dissociation of adsorbed MoOBr into adsorbed MoBr and adsorbed O on the Si-terminated (110) surface of Mo3Si precovered with 8.9 O per nm², in-plane cell area 1.35 nm² by harmonic transition-state theory on rev-vdW-DF2 (remark: this method missed its lab check on clean surfaces' barriers; the surface itself rearranges; the layer has a lower arrangement that the search missed; the layer rearranges into a higher form than its reference, and a lower one may exist) -> decadic logarithm of the forward rate coefficient in s⁻¹ at 200 °C 5.2, decadic logarithm of the forward rate coefficient in s⁻¹ at 300 °C 6.6, decadic logarithm of the forward rate coefficient in s⁻¹ at 400 °C 7.5
reaction Ni(acac)* + H* → Ni* + Hacac* on Al-terminated NiAl(100), Hacac: acetylacetone (enol), acac: acetylacetonate by harmonic transition-state theory on optB88-vdW//rev-vdW-DF2 (remark: the same calculation in rev-vdW-DF2 missed its lab check on barriers; the saddle is only one stage's, and another may be higher; DFT didn't follow the whole path; an earlier saddle may be higher) -> log10 of the forward rate constant in s⁻¹ at 200 °C, per site at unit coverages -7.3, log10 of the forward rate constant in s⁻¹ at 300 °C, per site at unit coverages -3.8, log10 of the forward rate constant in s⁻¹ at 400 °C, per site at unit coverages -1.4, log10 of the reverse rate constant in s⁻¹ at 300 °C, per site at unit coverages 2.1
NH3* dissociation to NH2* + H* on CH2CHCH2/Ru(0001) with 2.9 CH2CHCH2 species/nm², in-plane cell area 1.02 nm² by harmonic transition-state theory on optB88-vdW//rev-vdW-DF2 (remark: the same calculation in rev-vdW-DF2 missed its lab check on clean surfaces' barriers) -> decadic logarithm of the forward rate coefficient in s⁻¹ at 200 °C 4.5, decadic logarithm of the forward rate coefficient in s⁻¹ at 300 °C 6.1, decadic logarithm of the forward rate coefficient in s⁻¹ at 400 °C 7.2, log10 of the reverse rate constant in s⁻¹ at 300 °C, per site at unit coverages 1.8
*H2O + *Cl → *HCl + *OH on the mixed Al/Ru-terminated RuAl(110) surface by harmonic transition-state theory on optB88-vdW//rev-vdW-DF2 (remark: the same calculation in rev-vdW-DF2 missed its lab check on barriers) -> log10 of the forward rate constant in s⁻¹ at 200 °C, per site at unit coverages 4.3, log10 of the forward rate constant in s⁻¹ at 300 °C, per site at unit coverages 5.8, log10 of the forward rate constant in s⁻¹ at 400 °C, per site at unit coverages 6.8, log10 of the reverse rate constant in s⁻¹ at 300 °C, per site at unit coverages 10.8
surface reaction CHCO_ads → CHC_ads + O_ads on single-crystal Ir(100) by harmonic transition-state theory on r2SCAN+rVV10//rev-vdW-DF2 (remark: the same calculation in rev-vdW-DF2 missed its lab check on barriers) -> decadic logarithm of the forward rate coefficient in s⁻¹ at 200 °C -3.8, decadic logarithm of the forward rate coefficient in s⁻¹ at 300 °C -1.0, decadic logarithm of the forward rate coefficient in s⁻¹ at 400 °C 1.0, log10 of the reverse rate constant in s⁻¹ at 300 °C, per site at unit coverages -1.9
CH2C(CH2)NCHC(ads) → CH2C(CH2)N(ads) + CHC(ads) on NiSi2(111) (Si termination, Si precoverage 15.6 nm⁻²), in-plane cell area 1.15 nm² by harmonic transition-state theory on optB88-vdW//rev-vdW-DF2 (remark: the same calculation in rev-vdW-DF2 missed its lab check on clean surfaces' barriers; the surface itself rearranges; the barrier may be too high, as the path starts above the reactants' lowest state) -> decadic logarithm of the forward rate coefficient in s⁻¹ at 200 °C 1.1, decadic logarithm of the forward rate coefficient in s⁻¹ at 300 °C 3.3, decadic logarithm of the forward rate coefficient in s⁻¹ at 400 °C 4.9
SiH3CH3(ads) → SiH2CH3(ads) + H(ads) on Si-terminated RhSi(011), MnP structure with axes b < a < c, at an Rh precoverage of 20.2 nm⁻², in-plane cell area 1.58 nm² by harmonic transition-state theory on optB88-vdW//rev-vdW-DF2 (remark: the same calculation in rev-vdW-DF2 missed its lab check on clean surfaces' barriers; it may split as it lands; the saddle has no imaginary mode on a rigid slab; the saddle is mainly another motion than the bond's breaking; further bonds break past the saddle) -> decadic logarithm of the forward rate coefficient in s⁻¹ at 200 °C 12.4, decadic logarithm of the forward rate coefficient in s⁻¹ at 300 °C 12.4, decadic logarithm of the forward rate coefficient in s⁻¹ at 400 °C 12.4
BHOC(CH3)(CHC(CH3)(O))* → acac* + BH* on Rh(100), acac: acetylacetonate by harmonic transition-state theory on RPBE//rev-vdW-DF2 (remark: a bond is so stretched that an adsorbate may be little more than its pieces; a lower path, on which other bonds change too, may exist; the barrier may be far too high, as the path may not begin at the reactant's lowest pose; further bonds break past the saddle) -> decadic logarithm of the forward rate coefficient in s⁻¹ at 200 °C 6.0, decadic logarithm of the forward rate coefficient in s⁻¹ at 300 °C 7.4, decadic logarithm of the forward rate coefficient in s⁻¹ at 400 °C 8.4
surface reaction SiF2CH3_ads → SiFCH3_ads + F_ads on single-crystal Pt(111) by harmonic transition-state theory on optB88-vdW//rev-vdW-DF2 (remark: the same calculation in rev-vdW-DF2 missed its lab check on barriers) -> decadic logarithm of the forward rate coefficient in s⁻¹ at 200 °C -4.9, decadic logarithm of the forward rate coefficient in s⁻¹ at 300 °C -1.8, decadic logarithm of the forward rate coefficient in s⁻¹ at 400 °C 0.3, log10 of the reverse rate constant in s⁻¹ at 300 °C, per site at unit coverages 11.4
reaction CuI* + Al* → AlI* + Cu* on Cu(111) by harmonic transition-state theory on optB88-vdW//rev-vdW-DF2 (remark: the same calculation in rev-vdW-DF2 missed its lab check on barriers; the saddle is only one stage's, and another may be higher; a lower minimum lies just before the saddle; DFT didn't follow the whole path) -> log10 of the forward rate constant in s⁻¹ at 200 °C, per site at unit coverages 13.0, log10 of the forward rate constant in s⁻¹ at 300 °C, per site at unit coverages 13.1, log10 of the forward rate constant in s⁻¹ at 400 °C, per site at unit coverages 13.1
decomposition of adsorbed Mo(CO)2 to adsorbed Mo(CO) and adsorbed CO on Mo(110) with 11.6 preadsorbed C atoms per nm², in-plane cell area 1.12 nm² by harmonic transition-state theory on RPBE//rev-vdW-DF2 (remark: the surface itself rearranges; the layer rearranges into a lower form than its reference; the layer has a lower arrangement that the search missed; counts from the reactant's rearranged layer; the search may have missed a lower arrangement of the layer; may include a further rebuilding of the surface) -> decadic logarithm of the forward rate coefficient in s⁻¹ at 200 °C -0.8, decadic logarithm of the forward rate coefficient in s⁻¹ at 300 °C 1.6, decadic logarithm of the forward rate coefficient in s⁻¹ at 400 °C 3.3, log10 of the reverse rate constant in s⁻¹ at 300 °C, per site at unit coverages 3.0
Al(CH3CH(CH2)CH3)2Cl* ⟶ Al(CH3CH(CH2)CH3)2* + Cl* over Al-terminated D023-ZrAl3(110) by harmonic transition-state theory on optB88-vdW//rev-vdW-DF2 (remark: the same calculation in rev-vdW-DF2 missed its lab check on barriers) -> decadic logarithm of the forward rate coefficient in s⁻¹ at 200 °C 11.5, decadic logarithm of the forward rate coefficient in s⁻¹ at 300 °C 11.7, decadic logarithm of the forward rate coefficient in s⁻¹ at 400 °C 11.9, log10 of the reverse rate constant in s⁻¹ at 300 °C, per site at unit coverages 10.4, log10 of the reactive sticking coefficient at 300 °C 0.0